[LAK ΔSCF on r²SCAN geometries] a-In-Zn-O (cation ratio In:Zn = 2:1), In atom (neighbours O at 2.03, 2.10 and 2.14 Å; H at 1.74 Å; nearest metal Zn at 3.25 Å; 1.74 Å from the defect) at an O vacancy holding one H (charge -1; as H on metal; the missing O was bonded to 3 In; nearest metals In at 1.8 Å, In at 2.1 Å, In at 2.7 Å, In at 3.5 Å and In at 3.6 Å) (remark: not checked against measurements; a learned potential made the glass; it may ionize in a larger cell; metals trap two of the electrons, and in HSE06 such forms are almost never as stable as charge +1; without the cell's charged background, about 0.2 eV higher per unit of positive charge): XPS chemical shift ΔEb of the In 3d level relative to its mean in the defect-free film = -0.15 eV
[HSE06] wurtzite GaN in P63mc, pair made of the N vacancy and Sc replacing Ga, charge -1, spin 1, about Cs symmetry, nucleus: N with 4 Ga at 1.94 to 2.00 Å, 3.14 Å from the atom with the most spin (remark: the ground state is unsure): isotropic hyperfine parameter A_iso of ¹⁴N = 20.9 MHz, nitrogen-14 anisotropic hyperfine parameter (A∥ − a)/2 = 1.72 MHz, quadrupolar coupling constant CQ for nitrogen-14 = 0.34 MHz, EFG asymmetry parameter η = 0.76, atomic spin population (Voronoi partitioning) = 0.085 electrons, site-projected net spin of s character (PAW sphere) = 0.014 electrons
[r²SCAN+rVV10 with HSE06 band edges] Al2SbAs in P-4m2, interstitial Ni, an ordered alloy (remark: a lower state may be missing): no-phonon line energy for electron trapping by the defect in charge state +1 = 1.02 eV, lattice reorganization energy λ (e⁻ capture, initial q = +1) = 0.14 eV, avg. phonon energy (e⁻ capture at q = +1) = 35 meV, S (Huang–Rhys, lower bound) for e⁻ capture at q = +1 = 4.0, classical energy barrier to non-radiative electron capture by the defect in charge state +1 = 1.36 eV, FWHM at 300 K of the luminescence from electron capture by a centre of charge +1 = 0.22 eV
[r2SCAN] Mn substituting for Sc at the coincidence interface of Al3Sc(111) with Ta-terminated WC-type TaN(0001), most stable site, one solute atom per 0.87 nm², matched at 1:4 surface cells, rotated by 0°, TaN strained by -1.6% and -1.6% (remark: an idealized interface, with no sites tried inside the TaN): smallest Mn-Al spacing around the Mn solute = 2.77 Å, smallest Mn-Ta spacing around the Mn solute = 3.01 Å, q_Bader of the Mn solute = -0.05 e, local magnetic moment of the Mn solute from Hirshfeld analysis = 3.40 Bohr magnetons, site volume of the Mn solute from Voronoi tessellation = 16.6 Å3
[r²SCAN+rVV10] short-circuited IrAl/PbZr0.5Ti0.5O3/IrAl (001) heterostructure with Ir-terminated IrAl and with PbZr0.5Ti0.5O3 in the tetragonal P4mm phase, 17 cation planes thick, ending in (Zr,Ti)O2, ordered alloy, CsCl-type IrAl strained to fit the film, abrupt single-domain model (remark: this method missed its lab check; the electrode is strained by up to 5.7%; sensitive to the k-mesh; carriers spilled into the film in r2SCAN+rVV10, so barriers and fields reflect a pinned band edge, not the interface; includes any change in the interface's bonding): electron barrier change ΔΦn upon polarization switching (away from the electrode minus toward it) = 1.38 eV, screening length λ_eff = 0.084 Å
[HISS] H_i near the Si3N4/GaN interface, both polar faces of GaN, 5.0 Å into the amorphous Si3N4 from interface 1, the Ga face, (0001), of GaN against Si3N4, bonded to 1 N at charge +1, bonded to 1 Si at charge -1 (remark: one site in one model; a metastable level in HSE06; the same calculation in HSE06 missed its lab check): ε(0/-1) − E_VBM, GaN = 1.77 eV
[r²SCAN-D4/SMD//B3LYP-D4] aqueous cleavage of the Si-N bond of SiCl(OH)2-NHSiH3 (a cluster model of nitride with leftover Cl) by HO2⁻ (keeping its O-O bond), 3 further explicit waters, etchant at 1 mol/L, associative path (remark: this method missed its lab check): ΔG(INT3, adduct) vs. separated reactants at 25 °C = 2.5 kJ/mol, Gibbs free energy change at 25 °C on going from the separated reactants to transition state 4 (breaking of the Si-N bond) = 6.9 kJ/mol, G(product complex) − G(separated reactants) at 25 °C = -39.4 kJ/mol
[PBEsol] AlN(10-10), with one NH2 on each top Al and one H on each top N, band of the bend of NH bonded to three Al (the 2nd highest in wavenumber of 4 such; one mode per cell) at the reacting site after the step N-H* + HfCl4 → N-HfCl3* + HCl, 0.9 nm² cell (remark: not checked against measurements; the product may have lower forms): IR intensity per cell with the field normal to the surface = 3.9 km/mol
[r²SCAN+rVV10] clean AlAs(001)-c(4×4)β, reaction H2S(g) → SH* + H* (dissociative adsorption) at the two atoms of one dimer (bare As and bare As), the dimer is the middle one of its block, 1.28 nm² cell (remark: not checked against measurements): energy change on reactant adsorption (adsorbed minus separated) = -0.23 eV, reaction energy ΔEr with respect to the isolated reactants = 0.83 eV
[RPBE on r²SCAN+rVV10 geometries] shorted metal-ferroelectric-metal structure of Pca2_1 ZrO2(001) with W(110) as top and bottom electrodes, 8 cation planes thick, bcc W strained to fit the film, abrupt single-domain model, polarization counted from cubic fluorite, with 1/2 N added for each outermost cation at its top interface, polarized away from the top interface (remark: the same calculation in HSE06 missed its lab check): EC − EF at the interface that the polarisation points away from = 1.28 eV, n-type SBH (polarization into the interface) = 1.68 eV, hole barrier height for polarization directed away from the interface = 2.67 eV, p-type Schottky barrier with polarisation pointing towards the interface = 2.28 eV
[r²SCAN+rVV10 with HSE06 band edges] 2H-MoSe2, Be replacing Mo: zero-phonon transition energy for hole capture by the q = -2 defect = 1.02 eV, Franck-Condon shift dFC for capture of a hole by a center of charge -2 = 0.06 eV, full width at half maximum of the emission band at 300 K for hole capture at charge -2 = 0.13 eV
[PBEsol] diffusion of the O interstitial or interstitialcy along the Σ5 (210)[001] symmetric tilt grain boundary in rock-salt TiN (remark: not checked against measurements): Em along [001] = 0.59 eV, Em along [1-20] = 2.74 eV, minimum migration barrier over directions, relative to the bulk value = -0.25 eV, migration barrier in the easiest direction minus the bulk's, plus the segregation energy = -5.47 eV
[rev-vdW-DF2 with HSE06 band edges] TiZrPb2O6 in R3m, Co replacing Ti, with the pure elements as reservoirs (remark: not checked against measurements): defect formation energy at mid-gap = 6.62 eV, most stable charge state with the Fermi level at midgap = -1 e
[PBEsol on r²SCAN geometries] CoSi2 in Fm-3m, vacancy-mediated migration of Cr, on Co's site, paired with a vacancy of Co (remark: not checked against measurements; an upper bound; activation energies built on it missed their lab check): migration barrier in all three dimensions = 2.50 eV, energy of the highest solute–vacancy exchange transition state above the lowest-energy solute–vacancy pair = 2.32 eV
[PBEsol on rescaled r²SCAN geometries] NbSi2 in P6222, unsupported Ø 1.01 nm nanowire with [0001] axial orientation, made, 36 atoms per repeat, as Nb12Si24, 300 K, current along the wire (remark: not checked against measurements; partly reconstructed from the ideal cut; functionals differ widely on its moments; its moments gain little, and may vanish with more k-points): ballistic conductance at E − EF = -0.2 eV = 2.85 G₀, ballistic conductance at E − EF = -0.1 eV = 2.50 G₀, ballistic conductance at E − EF = +0.1 eV = 3.68 G₀, ballistic conductance at E − EF = +0.2 eV = 3.25 G₀
[PBEsol ΔSCF on r²SCAN+rVV10 geometries] fluorine-terminated m-HfO2(001) with a bridging F density of 7.6 nm⁻², C atom (in C5HF6O2; bonded to H and 2 C) of reacted hexafluoroacetylacetone (enol) (split into C5HF6O2 (on Hf) and H (on O)), coverage 0.95 per nm² (remark: its lab check passed, but had no case like this; one of several forms of this termination; the surface is metastable, as it has a lower form; other products may be lower): C 1s core ionization energy (relative to the vacuum level of the surface with no adsorbate, calibrated using one experimental peak) = 290.67 eV
[r²SCAN on HSE06 geometries] cubic In2O3, pair made of F in an interstitial position and Mo replacing In, charge +1, spin 1/2, on the In site with 6 O at a mean 2.19 Å, about C1 symmetry, nucleus: O with 1 Mo at 1.94 Å and 3 In at 2.27 to 2.31 Å, 1.94 Å from the atom with the most spin (remark: in a test radical the isotropic part was over 25% off the all-electron value): ¹⁷O isotropic hyperfine coupling constant = -5.21 MHz, electron–nuclear dipolar coupling constant T for ¹⁷O (A∥ = A_iso + 2T) = -7.36 MHz
[HSE06] 3C-SiC in F-43m, H in an interstitial position, net spin 1 μB at charge 0 and 0 μB at charge -1, in a metastable form at charge 0 (remark: one charge is never the lowest (negative U)): transition level ε(0/1-) measured from the VBM = 1.03 eV, transition level ε(0/1-) measured down from the CBM = 1.19 eV
[PBEsol ΔSCF on r²SCAN+rVV10 geometries] bare Pt(111), O atom (in C3NiO3; bonded to C; O-C 1.13 Å) of the adsorbed product of the step Ni(CO)4 → Ni(CO)3* + CO*, coverage 0.94 per nm² (remark: not checked against measurements; the program warned about the relaxation's electronic state; the product may have lower forms; a charge-transfer final state, so the main line may lie higher): O 1s binding energy shift relative to O bonded to C in gas-phase Ni(CO)4 (work function of the adsorbate-free surface added) = -1.78 eV
[r²SCAN+rVV10] amorphous InGaZnO4 with 6.9 OH per nm², reaction OH* + aniline → NHPh* + H2O (surface group's replacement), 1.16 nm² cell (remark: not checked against measurements; one patch of a glass that a learned potential made; other bonds change too): E(separated products) − E(separated reactants) = 0.23 eV, desorption energy E_des of the gaseous product = 1.12 eV
[rev-vdW-DF2] Rh(acac)(cod) adsorbed on Rh(211) precovered with 5.6 CH3 per nm², 1.78 nm² cell, acac: acetylacetonate, cod: 1,5-cyclooctadiene: minimum Rh-Rh bond length between adsorbate and surface = 2.68 Å, nearest-neighbour C_ads–Rh_surf distance = 2.12 Å, nearest-neighbour O_ads–Rh_surf distance = 2.08 Å, nearest-neighbour H_ads–Rh_surf distance = 1.90 Å, longest carbon-carbon bond length in the adsorbate = 1.54 Å, Rh-O bond length of the adsorbed species = 2.32 Å
[HSE06+D3(BJ)] V_O defect in the vicinity of the interface between a-Al2O3 and the (001) surface of SnO, 2.8 Å into the SnO from interface 2, at a site bonded to 4 Sn (remark: one site in one model): net spin moment, q = +1 = 1 Bohr magnetons, smallest Sn-Sn interatomic distance across the vacant site (charge state +1) = 3.41 Å, Hirshfeld spin on the main spin-bearing atom, Sn, q = +1 = 0.26 Bohr magnetons
[r²SCAN molecular dynamics] a-SiO2 with OH (reconstructed) + 0.7 HF nm⁻², recoil ejection of SiF(OH) from the surface, kick along the outward normal to the group SiF(OH) as a whole, which has 2 Si-O bonds to the surface and whose Si lies 2.58 Å below the highest atom, 1.45 nm² cell at 0 K, one trajectory after a recoil of 15.68 eV, the departing fragment being the kicked atoms with any ligands that hung on them, less any that have broken away (remark: a learned potential made the glass): restoring force on the departing fragment at 7.88 fs = 8.30 eV/Å, restoring force on the departing fragment at 17.37 fs = 9.35 eV/Å, restoring force on the departing fragment at 29.22 fs = 8.25 eV/Å, restoring force on the departing fragment at 46.73 fs = 0.66 eV/Å, restoring force on the departing fragment at 75.65 fs = -0.38 eV/Å, restoring force on the departing fragment at 110.39 fs = 2.74 eV/Å
[r2SCAN] MgZnO2 in Pmc21, Ni on Mg's site, an ordered alloy: no. of unpaired e⁻ (charge +1) = 3, no. of unpaired e⁻ (charge 0) = 2, local magnetic moment on the Ni atom in charge state +1, within its PAW sphere = 1.94 Bohr magnetons, local magnetic moment on the Ni atom in charge state 0, within its PAW sphere = 1.68 Bohr magnetons
[LAK on r²SCAN geometries] amorphous In-Ga-Zn oxide (In:Ga:Zn = 4:1:1), O atom (bonded to 2 In and 2 Zn; 3.84 Å from the defect) at an O vacancy with one H 2.5 Å away (charge -1; as H on metal; the missing O was bonded to 4 In; the metals nearest to the vacant site are In at 1.9 Å, In at 2.0 Å, In at 2.0 Å, In at 2.4 Å and In at 3.7 Å) (remark: such values missed their lab check; a learned potential made the glass; the structure isn't a minimum in HSE06; it may ionize in a larger cell; metals trap two of the electrons, and in HSE06 such forms are almost never as stable as charge +1; includes a lasting rearrangement of the glass): oxygen-17 quadrupolar coupling C_Q = 2.06 MHz
[RPBE-D3//r²SCAN+rVV10] iPrOH adsorbed on chlorinated rutile TiO2(110), with 2.6 terminal Cl and 2.6 bridging Cl per nm², coverage 0.87 per nm², intact (remark: not checked against measurements; depends on the slab's thickness): adsorption energy E_ads (negative = exothermic) = -1.28 eV
[harmonic transition-state theory on optB88-vdW//rev-vdW-DF2] the reaction CH2OH* → HCHO* + H* on N-terminated ε-TaN(10-11) (remark: the same calculation in rev-vdW-DF2 missed its lab check on barriers): log₁₀ of the forward rate constant kf (s⁻¹) at 200 °C = 9.5, log₁₀ of the forward rate constant kf (s⁻¹) at 300 °C = 10.0, log₁₀ of the forward rate constant kf (s⁻¹) at 400 °C = 10.4, log₁₀(k_−1/s⁻¹), reverse step, per site with θ = 1 for each reacting adsorbate, T = 300 °C = -6.7
[HSE06 on r²SCAN+rVV10 geometries] layered hexagonal (held flat) AlN with Mg on 25% of the cation sites and Zr on 25% of the cation sites, with the dopants filling adjacent basal planes in turn, stress-free, Al24Mg12Zr12N48 cell (remark: this method missed its lab check): theoretical band gap (counting any defect levels) = 2.9 eV
[PBE0-D3(BJ)/SMD//B3LYP-D4 with no outer waters and a literature proton hydration energy] [Cr(C2H7O7P2)(H2O)5]²⁺ = [Cr(C2H6O7P2)(H2O)4]⁺ + H2O + H⁺ (aqueous), ligand, in any protonation state: 1-hydroxyethane-1,1-diphosphonate (remark: the same calculation in ωB97M-V/SMD missed its lab check; the method's mean absolute error on like measurements is 4.1 log units): acid dissociation exponent at 25 °C = -6.6
[r²SCAN+rVV10] OH-terminated α-Al2O3(0001) with 15.3 bridging OH nm⁻², band of the symmetric Ru-C stretch of C bonded to O and Ru (mixed with the skeletal bend at C bonded to O and Ru; one mode per cell) at the reacting site after the step Ru(chd)(CO)3 → Ru(chd)(CO)2* + CO (chd = 1,3-cyclohexadiene), 1.4 nm² cell (remark: not checked against measurements; the product may have lower forms): IR intensity per cell with the field normal to the surface = 3.7 km/mol
[HSE06] m-ZrO2, Pb replacing Zr, net spin 1 μB at charge +1 and 0 μB at charge 0 (remark: the host also self-traps holes; from an extrapolated curve; such barriers missed their lab check, and real ones can be far lower): classical barrier to hole trapping by the defect in charge state 0, from configuration-coordinate curves = 0.14 eV, Marcus-theory energy barrier to hole capture, initial charge 0 = 0.17 eV
[ωB97M-V/SMD//B3LYP-D4] first TS of Y-O cleavage (Y2O3 cluster model YF2(H2O)-OY(OH)2(H2O), etchant HF with H3O⁺, aqueous), 3 further explicit waters, etchant at 1 mol/L, its parts already together, a path on which the metal first binds the new group; at this point: Y-F forms: bond order (Wiberg) of the Y–O linkage to the departing fragment = 0.46, forming-bond Y–F Wiberg index = 0.09